{"formula": "the gas-phase dissociative electron attachment e⁻ + AlMe(OAc) → AlMe + OAc⁻", "xc": "B2GP-PLYP-D3(BJ)//ωB97X-D3(BJ)", "remark": "not checked against measurements", "thermochemical threshold E_th(0 K) [eV]": 1.03}
{"formula": "appearance of Cl⁺ from gaseous MoO₂ClBr under electron impact (co-products: MoO₂Br + 2 e⁻)", "xc": "ωB97M-V//ωB97X-D3(BJ)", "remark": "not checked against measurements", "thermochemical threshold E_th(0 K) [eV]": 17.09}
{"formula": "gas-phase EI fragmentation AsOBr + e⁻ → [AsO]⁺ + Br + 2e⁻", "xc": "r2SCAN-D4//ωB97X-D3(BJ)", "remark": "not checked against measurements", "thermochemical threshold E_th(0 K) [eV]": 11.52}
{"formula": "F atom elimination from ZrF₄(AsH₃) upon gas-phase electron capture to leave the ZrF₃(AsH₃)⁻ anion", "xc": "ωB97M-V//ωB97X-D3(BJ)", "remark": "not checked against measurements", "thermochemical threshold E_th(0 K) [eV]": 6.04}
{"formula": "gas-phase dissociative ionization e⁻ + InF3(PMe3) → InF2(PMe3) + F⁺ + 2 e⁻", "xc": "PBE0-D3(BJ)//ωB97X-D3(BJ)", "remark": "not checked against measurements", "thermochemical threshold E_th(0 K) [eV]": 22.13}
{"formula": "the gas-phase dissociative ionization e⁻ + HfF4(OMe2) → HfF3(OMe2)⁺ + F + 2 e⁻", "xc": "B2GP-PLYP-D3(BJ)//ωB97X-D3(BJ)", "remark": "not checked against measurements", "thermochemical threshold E_th(0 K) [eV]": 12.58}
{"formula": "electron-impact fragmentation of WO₂Br gas into the cation WO₂⁺ and the atomic anion Br⁻", "xc": "ωB97M-V//ωB97X-D3(BJ)", "remark": "not checked against measurements", "thermochemical threshold E_th(0 K) [eV]": 9.72}
{"formula": "gas-phase dissociative electron attachment e⁻ + Mo(EtCp)(CO)2(NO) → Mo(EtCp)(CO)2 + NO⁻", "xc": "ωB97M-V//ωB97X-D3(BJ)", "remark": "not checked against measurements", "thermochemical threshold E_th(0 K) [eV]": 2.98}
{"formula": "gas-phase ion-pair formation e⁻ + SiCpF → SiCp⁺ + F⁻ + e⁻", "xc": "CCSD(T)//ωB97X-D3(BJ)", "remark": "not checked against measurements", "thermochemical threshold E_th(0 K) [eV]": 7.92}
{"formula": "the gas-phase dissociative electron attachment e⁻ + CI4 → CI3⁻ + I", "xc": "PBE0-D3(BJ)//ωB97X-D3(BJ)", "remark": "not checked against measurements", "thermochemical threshold E_th(0 K) [eV]": -0.82}
{"formula": "the gas-phase dissociative ionization e⁻ + aniline → Ph⁺ + NH2 + 2 e⁻", "xc": "r2SCAN-D4//ωB97X-D3(BJ)", "thermochemical threshold E_th(0 K) [eV]": 12.41}
{"formula": "the gas-phase ion-pair formation e⁻ + InCpCl2 → InCpCl⁺ (rearranged) + Cl⁻ + e⁻", "xc": "PBE0-D3(BJ)//ωB97X-D3(BJ)", "remark": "not checked against measurements", "thermochemical threshold E_th(0 K) [eV]": 6.90}